Computed values

With DD-PBE0 on r2SCAN geometries, we obtain for cobalt interstitial in amorphous Si3N4 (defect charge +1, ensemble average over cells) (remark: not checked against measurements; a learned potential made the glass; the guest binds to a flaw of the glass in some cells; a lower path may be missing) a ΔE‡ for 10 Å migration from the lowest-energy site of 2.61 eV.

With HSE06 on r2SCAN geometries, we obtain for ruthenium interstitial in amorphous MgSiO3 (defect charge 0, ensemble average over cells) (remark: not checked against measurements; a learned potential made the glass; a lower path may be missing) a ΔE‡ for 10 Å migration from the lowest-energy site of 1.88 eV.

With PBEsol on r2SCAN geometries, we obtain for In dissolved interstitially in amorphous silicon nitride SiN:H with 20% H (defect charge +1, ensemble average over cells) (remark: not checked against measurements; the glass is a bond-switching model; the guest binds to a flaw of the glass in some cells) a ΔE‡ for 10 Å migration from the lowest-energy site of 2.13 eV.

With HSE06 on r2SCAN geometries, we obtain for a single Cu atom inserted into the a-Si:H network at 10 at.% H (defect charge +1, ensemble average over cells) (remark: not checked against measurements; a learned potential made the glass) a ΔE‡ for 10 Å migration from the lowest-energy site of 1.13 eV.

Calculations on an interstitial Co impurity in hydrogenated silicon carbonitride dielectric (amorphous SiCN:H, [H] = 39 at.%) (defect charge +1, ensemble average over cells) with PBEsol on r2SCAN geometries (remark: not checked against measurements; the glass is a bond-switching model) yield a ΔE‡ for 10 Å migration from the lowest-energy site of 1.55 eV.

Calculations on copper interstitial in amorphous Si4O5N2 (defect charge +1, ensemble average over cells) with DD-PBE0 on r2SCAN geometries (remark: not checked against measurements; a learned potential made the glass) yield a ΔE‡ for 10 Å migration from the lowest-energy site of 1.66 eV.

With PBEsol on r2SCAN geometries, we obtain for nickel interstitial in amorphous Al2O3 (defect charge 0, ensemble average over cells) (remark: not checked against measurements; a learned potential made the glass) a ΔE‡ for 10 Å migration from the lowest-energy site of 1.95 eV.

Calculations on yttrium interstitial in amorphous Si4O5N2 (defect charge 0, ensemble average over cells) with DD-PBE0 on r2SCAN geometries (remark: not checked against measurements; a learned potential made the glass; charge or spin leaves the guest in some cells; a lower path may be missing) yield a ΔE‡ for 10 Å migration from the lowest-energy site of 3.48 eV.

With HSE06 on r2SCAN geometries, we obtain for an interstitial Zn impurity in hydrogenated silicon carbonitride dielectric (amorphous SiCN:H, [H] = 39 at.%) (defect charge 0, ensemble average over cells) (remark: not checked against measurements; the glass is a bond-switching model) a ΔE‡ for 10 Å migration from the lowest-energy site of 2.21 eV.

Calculations on interstitial Ru in organosilicate glass (SiCOH) with a CH3/Si ratio of 2/3 (defect charge 0, ensemble average over cells) with HSE06 on r2SCAN geometries (remark: not checked against measurements; the glass is a bond-switching model; a saddle is unconfirmed; a lower path may be missing; an electronic state is unsure) yield a ΔE‡ for 10 Å migration from the lowest-energy site of 3.46 eV.

Calculations on potassium interstitial in amorphous ZrO2 (defect charge +1, ensemble average over cells) with r2SCAN+rVV10 on r2SCAN geometries (remark: not checked against measurements; a learned potential made the glass; a lower path may be missing) yield a ΔE‡ for 10 Å migration from the lowest-energy site of 3.81 eV.

Calculations on an extra Cu atom in organosilicate glass (SiCOH) with one methyl group to three Si (charge 0, mean over cells) with r2SCAN meta-GGA (remark: not checked against measurements; the glass is a bond-switching model) yield a ΔE‡ for 10 Å migration from the lowest-energy site of 0.52 eV.